We ran r2SCAN meta-GGA on TbNbO4 [C2/c] and found that its square root of the per-axis mean-square displacement (MSD) of Tb at 298 K is 0.065 Å, its square root of the per-axis mean-square displacement (MSD) of Nb at 298 K is 0.063 Å and its square root of the per-axis mean-square displacement (MSD) of O at 298 K is 0.082 Å.
When CuRb2Cl3 [Pnma, #62] is calculated with r²SCAN+rVV10, the square root of the per-axis mean-square displacement (MSD) of Rb at 298 K is 0.147 Å, the square root of the per-axis mean-square displacement (MSD) of Cu at 298 K is 0.167 Å and the square root of the per-axis mean-square displacement (MSD) of Cl at 298 K is 0.143 Å.
When Sr3SiO5 [P4/ncc, #130] is calculated with r2SCAN meta-GGA, the square root of the per-axis mean-square displacement (MSD) of Sr at 298 K is 0.087 Å, the square root of the per-axis mean-square displacement (MSD) of Si at 298 K is 0.070 Å and the square root of the per-axis mean-square displacement (MSD) of O at 298 K is 0.104 Å.
We ran r2SCAN meta-GGA on Ca2Ba3Si2N6 [C2/c, #15] and found that its square root of the per-axis mean-square displacement (MSD) of Ba at 298 K is 0.092 Å, its square root of the per-axis mean-square displacement (MSD) of Ca at 298 K is 0.090 Å, its square root of the per-axis mean-square displacement (MSD) of Si at 298 K is 0.071 Å and its square root of the per-axis mean-square displacement (MSD) of N at 298 K is 0.092 Å.
When ordered CrSe1.5S0.5 [P3m1, #156] is calculated with r²SCAN+rVV10, the square root of the per-axis mean-square displacement (MSD) of Cr at 298 K is 0.086 Å, the square root of the per-axis mean-square displacement (MSD) of Se at 298 K is 0.091 Å and the square root of the per-axis mean-square displacement (MSD) of S at 298 K is 0.092 Å.
We ran r2SCAN meta-GGA on type-II clathrate Si and found that its square root of the per-axis mean-square displacement (MSD) of Si at 298 K is 0.078 Å.
We ran r2SCAN meta-GGA on Zn2GeSe4 [I-42m, #121] and found that its square root of the per-axis mean-square displacement (MSD) of Zn at 298 K is 0.114 Å, its square root of the per-axis mean-square displacement (MSD) of Ge at 298 K is 0.097 Å and its square root of the per-axis mean-square displacement (MSD) of Se at 298 K is 0.102 Å.
When CoFe7 [Im-3m, #229] is calculated with r2SCAN meta-GGA, the square root of the per-axis mean-square displacement (MSD) of Fe at 298 K is 0.066 Å and the square root of the per-axis mean-square displacement (MSD) of Co at 298 K is 0.064 Å.
When SrP2O6 [P21/c, #14] is calculated with r2SCAN meta-GGA, the square root of the per-axis mean-square displacement (MSD) of Sr at 298 K is 0.096 Å, the square root of the per-axis mean-square displacement (MSD) of P at 298 K is 0.090 Å and the square root of the per-axis mean-square displacement (MSD) of O at 298 K is 0.116 Å.
We ran r2SCAN meta-GGA on V3CP [Cmcm, #63] and found that its square root of the per-axis mean-square displacement (MSD) of V at 298 K is 0.062 Å, its square root of the per-axis mean-square displacement (MSD) of C at 298 K is 0.062 Å and its square root of the per-axis mean-square displacement (MSD) of P at 298 K is 0.062 Å.
When CsYSe2O6 [Pa-3, #205] is calculated with r2SCAN meta-GGA, the square root of the per-axis mean-square displacement (MSD) of Cs at 298 K is 0.138 Å, the square root of the per-axis mean-square displacement (MSD) of Y at 298 K is 0.087 Å, the square root of the per-axis mean-square displacement (MSD) of Se at 298 K is 0.092 Å and the square root of the per-axis mean-square displacement (MSD) of O at 298 K is 0.129 Å.
We ran r²SCAN+U+rVV10 on Cr2O5 [Pmmn, #59] and found that its square root of the per-axis mean-square displacement (MSD) of Cr at 298 K is 0.085 Å and its square root of the per-axis mean-square displacement (MSD) of O at 298 K is 0.114 Å.
We ran r²SCAN+U on Ni4CaO8 [R-3m, #166] and found that its square root of the per-axis mean-square displacement (MSD) of Ca at 298 K is 0.093 Å, its square root of the per-axis mean-square displacement (MSD) of Ni at 298 K is 0.066 Å and its square root of the per-axis mean-square displacement (MSD) of O at 298 K is 0.076 Å.
When KScSeS [R3m] is calculated with r2SCAN meta-GGA, the square root of the per-axis mean-square displacement (MSD) of K at 298 K is 0.120 Å, the square root of the per-axis mean-square displacement (MSD) of Sc at 298 K is 0.091 Å, the square root of the per-axis mean-square displacement (MSD) of Se at 298 K is 0.089 Å and the square root of the per-axis mean-square displacement (MSD) of S at 298 K is 0.090 Å.
We ran r2SCAN meta-GGA on InNaS2 [R-3m, #166] and found that its square root of the per-axis mean-square displacement (MSD) of Na at 298 K is 0.131 Å, its square root of the per-axis mean-square displacement (MSD) of In at 298 K is 0.093 Å and its square root of the per-axis mean-square displacement (MSD) of S at 298 K is 0.093 Å.
We ran r2SCAN meta-GGA on AlBa3N3 [P63/m, #176] and found that its square root of the per-axis mean-square displacement (MSD) of Ba at 298 K is 0.115 Å, its square root of the per-axis mean-square displacement (MSD) of Al at 298 K is 0.108 Å and its square root of the per-axis mean-square displacement (MSD) of N at 298 K is 0.125 Å.
When La3Pt4Zn4 [Immm] is calculated with r2SCAN meta-GGA, the square root of the per-axis mean-square displacement (MSD) of La at 298 K is 0.101 Å, the square root of the per-axis mean-square displacement (MSD) of Pt at 298 K is 0.101 Å and the square root of the per-axis mean-square displacement (MSD) of Zn at 298 K is 0.111 Å.
When BeAg2GeO4 [I-4, #82] is calculated with r2SCAN meta-GGA, the square root of the per-axis mean-square displacement (MSD) of Ag at 298 K is 0.126 Å, the square root of the per-axis mean-square displacement (MSD) of Be at 298 K is 0.087 Å, the square root of the per-axis mean-square displacement (MSD) of Ge at 298 K is 0.076 Å and the square root of the per-axis mean-square displacement (MSD) of O at 298 K is 0.097 Å.
We ran r2SCAN meta-GGA on TaGaCa2O6 [P21/c, #14] and found that its square root of the per-axis mean-square displacement (MSD) of Ca at 298 K is 0.082 Å, its square root of the per-axis mean-square displacement (MSD) of Ga at 298 K is 0.059 Å, its square root of the per-axis mean-square displacement (MSD) of Ta at 298 K is 0.053 Å and its square root of the per-axis mean-square displacement (MSD) of O at 298 K is 0.077 Å.
When CoMoO3(SeO3)·H2O [P-1, #2] is calculated with r²SCAN+U, the square root of the per-axis mean-square displacement (MSD) of Co at 298 K is 0.091 Å, the square root of the per-axis mean-square displacement (MSD) of Mo at 298 K is 0.074 Å, the square root of the per-axis mean-square displacement (MSD) of H at 298 K is 0.169 Å, the square root of the per-axis mean-square displacement (MSD) of Se at 298 K is 0.086 Å and the square root of the per-axis mean-square displacement (MSD) of O at 298 K is 0.116 Å.
We ran r2SCAN meta-GGA on Hf2Na5F13 [C2/m, #12] and found that its square root of the per-axis mean-square displacement (MSD) of Na at 298 K is 0.125 Å, its square root of the per-axis mean-square displacement (MSD) of Hf at 298 K is 0.085 Å and its square root of the per-axis mean-square displacement (MSD) of F at 298 K is 0.129 Å.
We ran r²SCAN+rVV10 on InAuTe2 [I-42m, #121] and found that its square root of the per-axis mean-square displacement (MSD) of Au at 298 K is 0.163 Å, its square root of the per-axis mean-square displacement (MSD) of In at 298 K is 0.160 Å and its square root of the per-axis mean-square displacement (MSD) of Te at 298 K is 0.150 Å.
We ran r2SCAN meta-GGA on Ag2ScAlO4 [P-3m1] and found that its square root of the per-axis mean-square displacement (MSD) of Ag at 298 K is 0.093 Å, its square root of the per-axis mean-square displacement (MSD) of Sc at 298 K is 0.073 Å, its square root of the per-axis mean-square displacement (MSD) of Al at 298 K is 0.070 Å and its square root of the per-axis mean-square displacement (MSD) of O at 298 K is 0.075 Å.
When In4ZnP4S [R3m, #160] is calculated with r²SCAN+rVV10, the square root of the per-axis mean-square displacement (MSD) of Zn at 298 K is 0.123 Å, the square root of the per-axis mean-square displacement (MSD) of In at 298 K is 0.102 Å, the square root of the per-axis mean-square displacement (MSD) of P at 298 K is 0.096 Å and the square root of the per-axis mean-square displacement (MSD) of S at 298 K is 0.099 Å.